First-principles data

r2SCAN+rVV10 gives wurtzite AlN co-doped with Mg (6.25% of cation sites) and Mo (2.08% of cation sites) (stress-free, one Al44Mg3MoN48 SQS, homogeneous ferroelectric reversal along the path through the layered-hexagonal nonpolar reference) a transition-state cell volume normalized per cation site of 19.96 Å^3, an axial ratio c/a of the saddle-point configuration of 1.308 and a calculated band-gap energy (at the transition state) of 0.7 eV.
r2SCAN+rVV10 predicts that the etch step H(g) → H (on the site's neighbour Ge), with the surface's Ge-Ge parted (the first reaction of H• near the Ge-Ge back bond of (*Ge)(*Si)(*SiH)GeH) on (2×1) Si0.5Ge0.5(100) with one hydrogen atom chemisorbed on each atom of the surface dimers (near the site: one Ge that starts bonded to Si at 2.38, Ge at 2.44, Ge at 2.44 and Ge at 2.46 Å, 1.22 nm² cell) (remark: this method missed its lab check on barriers; another bond may react more easily; no saddle was found; one random arrangement of the alloy; semilocal DFT tends to lower or remove radicals' barriers) has an activation barrier with respect to the path's initial configuration of 0.00 eV.